compound & space group & system & functional & remark & result & experiment \\
\hline
Li$_3$Sb & No. 225 & spin-paired calculation & r2SCAN+rVV10 & - & density ρ 3.41 g/cm^3; cohesion energy 2.64 eV/atom & Li3Sb (β, Fm-3m): density 3.29 g/cm³ \\
Co15B16Sb & Cm & - & r2SCAN & - & average volume per atom 8.0 Å^3/atom & - \\
Zr$_6$CoAl$_2$(21$\bar{3}$0) surface & No. 189 & - & r2SCAN & - & E$_{surf}$ 1.84 J m⁻² & - \\
Sc$_3$GaO$_6$ & No. 206 & - & HSE06 & - & calculated VBM–CBM gap 4.40 eV & - \\
B32 LiAl & - & - & r2SCAN & - & shear elastic modulus 41 GPa; E-modulus 97 GPa & - \\
WAl5 & P6322 & (11-22) surface & r2SCAN & - & E$_{surf}$ 1.71 J m⁻² & - \\
Zr$_2$CoNi & No. 225 & - & r2SCAN & - & formation energy per atom -0.30 eV/atom & - \\
Si2Te & Pmmn & - & r2SCAN+rVV10 & - & magnetization M 0.00 μ_B/atom & - \\
Hf$_3$Te$_2$ & No. 139 & - & rev-vdW-DF2 & - & formation energy per atom -0.60 eV/atom & - \\
PrGaO$_3$ & No. 62 & - & r2SCAN & 4f levels left out & calculated VBM–CBM gap 4.50 eV & - \\
laurite (RuS$_2$) & - & - & HSE06 & - & calculated direct gap E$_g$^dir 2.12 eV & smallest direct gap 1.85 eV \\
Ti3S & Cmcm & (021) surface & r2SCAN & - & E$_{surf}$ 1.91 J m⁻² & - \\
TlAu$_{31}$S$_{16}$(01$\bar{1}$2) surface & No. 166 & - & r2SCAN & perhaps lowered by a distortion & E$_{surf}$ 0.45 J m⁻² & - \\
TiGeO4 & Cmmm & - & DD-r2SCANH with spin-orbit coupling & - & calculated VBM–CBM gap 3.39 eV & - \\
Ag$_2$HgGeTe$_2$Se$_2$ & No. 5 & - & r2SCAN+rVV10 & - & equilibrium morphology flatness 1.17; mean specific surface energy of the Wulff polyhedron 0.378 J m⁻² & - \\
CaPdF6 & R-3 & - & PBE0 & - & calculated direct gap E$_g$^dir 5.43 eV; density ρ 3.45 g/cm^3; decomposition energy (negative if stable) -120 meV atom⁻¹ & density 3.8 g/cm³ (LiSbF6 type, direct density measurement) \\